Calculated properties

Task: estimate the RPBE ΔSCF on r2SCAN+rVV10 geometries result for a C atom (in C8H10O2Ru; bonded to 2 H, C and Ru; one of 2 alike) of reacted tricarbonyl(2,3-dimethylbutadiene)ruthenium (split into C8H10O2Ru (on Mo and O) and CO (on Mo)) on Mo(110) slab with a p(2×1) array of O adatoms in threefold-coordinated hollows (½ monolayer) (surface concentration Γ = 0.89 nm⁻²) (remark: its lab check passed, but had no case like this; other products may be lower).
Answer: C 1s XPS peak position on a Fermi-referenced binding-energy scale calibrated with one measured line 283.89 eV

Q: What does HSE06 ΔSCF on r2SCAN+rVV10 geometries give for a C atom (in C2H6AlO3; bonded to 2 H, O and Al) of the adsorbed product of the step O-AlMe2* + O3 → O-AlMe(CH2-OOOH)* (earlier: AlMe3 monomer binds at O-H and loses Me as CH4) on (101) surface of α-cristobalite SiO2 with a single-silanol density of 4.9 nm⁻² (surface concentration Γ = 0.61 nm⁻²) (remark: its lab check passed, but had no case like this; the product may have lower forms)?
A: The C 1s binding energy (referenced to the vacuum level of the adsorbate-free surface, calibrated to one measured line) is 290.79 eV.

Q: What does PBEsol ΔSCF on r2SCAN+rVV10 geometries give for a C atom (bonded to O and S, and to 3 Ru of the surface) of intact adsorbed COS on (0001) face of ruthenium with 25% of its hcp hollows filled by oxygen in a 2×2 superstructure (surface concentration Γ = 0.99 nm⁻²) (remark: its lab check passed, but had no case like this; partly dissociated, with a bond stretched by over 18%; at best metastable, as a reacted form is lower)?
A: The C 1s XPS peak position on a Fermi-referenced binding-energy scale calibrated with one measured line is 285.69 eV.

Q: What does HSE06 ΔSCF on r2SCAN+rVV10 geometries give for a C atom (in C4H12HfO4; bonded to 3 H and O; one of 4 alike) of reacted Hf(OMe)4 (turned into C4H12Cl2HfO4 (with Cl2 from the slab, on Si)) on Cl–Si(100)(2×1) with one Si–Cl bond per dimer atom (surface concentration Γ = 0.85 nm⁻²) (remark: its lab check passed, but had no case like this; other products may be lower)?
A: The C 1s binding energy (referenced to the vacuum level of the adsorbate-free surface, calibrated to one measured line) is 291.75 eV.

Task: estimate the r2SCAN ΔSCF on r2SCAN+rVV10 geometries result for a C atom (bonded to 3 H and C) of intact adsorbed HexSH on hydroxylated monoclinic HfO2(-111) surface (2.3 terminal OH/nm², 2.3 bridging OH/nm²) (surface concentration Γ = 0.76 nm⁻²) (remark: its lab check passed, but had no case like this).
Answer: C 1s binding energy (referenced to the vacuum level of the adsorbate-free surface, calibrated to one measured line) 289.69 eV

Q: What does r2SCAN ΔSCF on r2SCAN+rVV10 geometries give for a C atom (in CO; bonded to O, and to 3 Rh of the surface) of reacted Co(CO)3(NO) (split into C2CoNO3 (on Rh) and CO (on Rh)) on uncovered (111) face of rhodium (surface concentration Γ = 1.01 nm⁻²) (remark: its lab check passed, but had no case like this; other products may be lower)?
A: The C 1s XPS peak position on a Fermi-referenced binding-energy scale calibrated with one measured line is 285.25 eV.

Q: What does RPBE ΔSCF on r2SCAN+rVV10 geometries give for a C atom (in CH3; bonded to 3 H, and to Ir of the surface; one of 2 alike) of reacted GaMe3 (split into CH3Ga (on Ir) and 2 × CH3 (on Ir)) on Ir(111), with a quarter layer of O in fcc hollows (2×2) (coverage 0.98 per nm²) (remark: its lab check passed, but had no case like this; other products may be lower)?
A: The C 1s XPS peak position on a Fermi-referenced binding-energy scale calibrated with one measured line is 282.76 eV.

Task: estimate the r2SCAN ΔSCF on r2SCAN+rVV10 geometries result for a C atom (in C10H14IrO4; bonded to H and 2 C; C-C 1.40 Å) of the adsorbed product of the step O-H* + Ir(acac)3 → O-Ir(acac)2* + Hacac on surface-hydroxylated (0001) α-Al2O3 (areal density of bridging OH = 15.3 nm⁻²) (surface concentration Γ = 0.73 nm⁻²) (remark: its lab check passed, but had no case like this; the product may have lower forms).
Answer: C 1s binding energy (referenced to the vacuum level of the adsorbate-free surface, calibrated to one measured line) 288.59 eV

Task: estimate the PBEsol ΔSCF on r2SCAN+rVV10 geometries result for a C atom (bonded to O and 2 C, and to O of the surface) of intact adsorbed acetylacetone (enol) on bare m-ZrO2(-111) surface (surface concentration Γ = 0.75 nm⁻²) (remark: its lab check passed, but had no case like this; at best metastable, as a reacted form is lower).
Answer: C 1s binding energy (referenced to the vacuum level of the adsorbate-free surface, calibrated to one measured line) 292.95 eV

Q: What does r2SCAN ΔSCF on r2SCAN+rVV10 geometries give for a C atom (in C6H15O3Si; bonded to 2 H, O and C; C-O 1.43 Å, C-C 1.51 Å) of reacted Si(OEt)4 (split into C6H15O3Si (on W) and C2H5O (on W)) on uncovered (110) face of tungsten (surface concentration Γ = 0.88 nm⁻²) (remark: its lab check passed, but had no case like this; other products may be lower; the hole is probably overscreened in this small cell)?
A: The C 1s XPS peak position on a Fermi-referenced binding-energy scale calibrated with one measured line is 286.49 eV.

Q: What does RPBE ΔSCF on r2SCAN+rVV10 geometries give for a C atom (in C7H18NSi, which has no bond to the surface; bonded to 3 H and Si; C-Si 1.85 Å; one of 2 alike) of reacted trimethyl(pyrrolidino)silane (turned into C7H18NSi (with H from the slab, with no bond to the surface)) on TiN(111), with a full layer of O in the places of the next N, and H on one O in three (coverage 1.08 per nm²) (remark: its lab check passed, but had no case like this; an idealized termination; other products may be lower; the hole is probably overscreened in this small cell; a charge-transfer final state, so the main line may lie higher)?
A: The C 1s XPS peak position on a Fermi-referenced binding-energy scale calibrated with one measured line is 285.69 eV.

Q: What does PBEsol ΔSCF on r2SCAN+rVV10 geometries give for a C atom (bonded to 3 H and O) of intact adsorbed SiMe3(OMe) on clean RuAl(110) (surface concentration Γ = 1.00 nm⁻²) (remark: its lab check passed, but had no case like this; at best metastable, as a reacted form is lower)?
A: The C 1s XPS peak position on a Fermi-referenced binding-energy scale calibrated with one measured line is 286.22 eV.

Task: estimate the PBEsol ΔSCF on r2SCAN+rVV10 geometries result for a C atom (in C4H10Ga; bonded to 3 H and C; one of 2 alike) of reacted GaEt3 (split into C4H10Ga (on Si and Ti) and C2H5 (on Si and Ti)) on clean (001)-oriented C54 TiSi2 surface (surface concentration Γ = 0.64 nm⁻²) (remark: its lab check passed, but had no case like this; the thin slab distorts; the surface is metastable, as it has a lower form; other products may be lower).
Answer: C 1s XPS peak position on a Fermi-referenced binding-energy scale calibrated with one measured line 285.24 eV